Simulation summary

A Ga atom (bonded to 4 O; 2.68 Å from the defect) at interstitial H (charge -1; as H on metal; nearest metals Ga at 1.5 Å, Ga at 2.7 Å, Ga at 2.9 Å, In at 3.2 Å and Ga at 3.3 Å) in amorphous In-Ga oxide (In:Ga = 1:5) was studied in HSE06 on r²SCAN geometries (remark: such values missed their lab check; a learned potential made the glass; usually not the lowest form at this charge; includes a lasting rearrangement of the glass), where its ⁷¹Ga C_Q equals -22.3 MHz.
Within HSE06 on r²SCAN geometries, a Ga atom (with a share of the trapped electrons; neighbours O at 1.86, 1.87 and 1.91 Å; nearest metal Ga at 2.40 Å; 2.39 Å from the defect) at interstitial H (charge -1; as a hydroxyl; nearest metals Ga at 2.3 Å, Ga at 2.4 Å, Ga at 2.4 Å, Zn at 2.7 Å and Ga at 3.1 Å) in amorphous Ga-Zn oxide (Ga:Zn = 5:1) (remark: such values missed their lab check; a learned potential made the glass; metals trap two of the electrons; includes a lasting rearrangement of the glass) is found to have a ⁷¹Ga C_Q of -25.0 MHz and an asymmetry parameter η of the electric field gradient tensor of 0.45.
A Ga atom (bonded to 4 O; 2.83 Å from the defect) at an O vacancy with one H 3.4 Å away (charge +1; as H on metal; the missing O was bonded to 1 In and 3 Ga; the metals nearest to the vacant site are Ga at 1.8 Å, Ga at 2.0 Å, Ga at 2.2 Å, In at 2.7 Å and Ga at 3.3 Å) in amorphous In-Ga oxide (In:Ga = 1:2) was studied in r2SCAN meta-GGA (remark: such values missed their lab check; a learned potential made the glass), where its ⁷¹Ga C_Q equals 29.4 MHz and its asymmetry parameter η of the electric field gradient tensor equals 0.48.
A Ga atom (bonded to 5 O; to 4 O without the defect; 1.87 Å from the defect) at an O vacancy (charge +2; the missing O was bonded to 3 Ga; nearest metals Ga at 1.9 Å, Ga at 1.9 Å, Ga at 2.1 Å, Ga at 3.2 Å and Zn at 3.5 Å) in amorphous Ga-Zn oxide (Ga:Zn = 2:1) was studied in LAK on r²SCAN geometries (remark: such values missed their lab check; a learned potential made the glass; includes a lasting rearrangement of the glass), where its ⁷¹Ga C_Q equals 19.5 MHz.
A Ga atom (bonded to 4 O; 2.68 Å from the defect) at an O vacancy holding one H (charge +1; as H on metal; the missing O was bonded to 3 In and 1 Ga; nearest metals In at 2.3 Å, In at 2.4 Å, Ga at 2.4 Å, In at 2.5 Å and Ga at 2.8 Å) in a-In–Ga–Zn–O with cation ratio In:Ga:Zn = 2:3:1 was studied in r2SCAN meta-GGA (remark: such values missed their lab check; a learned potential made the glass), where its ⁷¹Ga C_Q equals -16.9 MHz and its asymmetry parameter η of the electric field gradient tensor equals 0.49.
A Ga atom (bonded to 4 O; 3.28 Å from the defect) at interstitial H (charge -1; as H on metal; nearest metals Zn at 1.7 Å, Zn at 1.7 Å, Zn at 3.2 Å, Ga at 3.3 Å and Ga at 3.3 Å) in gallium zinc oxide (amorphous, 1 Ga per 1 Zn) was studied in r2SCAN meta-GGA (remark: such values missed their lab check; a learned potential made the glass; usually not the lowest form at this charge), where its ⁷¹Ga C_Q equals -22.2 MHz and its asymmetry parameter η of the electric field gradient tensor equals 0.11.
A Ga atom (bonded to 4 O; 3.96 Å from the defect) at an O vacancy (charge 0; the missing O was bonded to 3 Ga; nearest metals Ga at 1.6 Å, Ga at 1.6 Å, Ga at 2.7 Å, Ga at 3.1 Å and Ga at 3.6 Å) in amorphous Ga2O3 was studied in HSE06 on r²SCAN geometries (remark: such values missed their lab check; a learned potential made the glass), where its ⁷¹Ga C_Q equals -25.2 MHz.
Within r2SCAN meta-GGA, a Ga atom (bonded to 5 O; 2.33 Å from the defect) at interstitial H (charge -1; as a hydroxyl; nearest metals Zn at 2.3 Å, Ga at 2.3 Å, In at 2.5 Å, Ga at 2.8 Å and Ga at 3.0 Å) in a-In–Ga–Zn–O with cation ratio In:Ga:Zn = 1:4:1 (remark: such values missed their lab check; a learned potential made the glass; metals trap two of the electrons, and in HSE06 such forms are almost never as stable as charge +1) is found to have a ⁷¹Ga C_Q of 22.8 MHz and an asymmetry parameter η of the electric field gradient tensor of 0.29.